With HSE06, we obtain for Hf3WN6 (space group Ia-3) a calculated band-gap energy of 2.0 eV.

With r2SCANh, we obtain for rhombohedral La6Ag3ZnIn3Se16 (space group R3c) a calculated band-gap energy of 2.7 eV.

Calculations on tetragonal CdZnTe2 (space group I-42d) with r2SCAN+rVV10 yield a calculated band-gap energy of 1.4 eV.

With HSE06, we obtain for monoclinic Cu2HgSiTe2S2 (space group C2) a calculated band-gap energy of 1.0 eV.

With r²SCAN, we obtain for Zr6PtPb (space group Pm-3) a calculated band-gap energy of 0.0 eV.

With r2SCAN+U, we obtain for rhombohedral HBO2 (space group R-3m) a calculated band-gap energy of 8.4 eV.

Calculations on rhombohedral CaPbSe2 (space group R-3m) with HSE06 yield a calculated band-gap energy of 2.0 eV.

Calculations on tetragonal Rb2Si2O5 (space group P42/nmc) with HSE06 yield a calculated band-gap energy of 6.2 eV.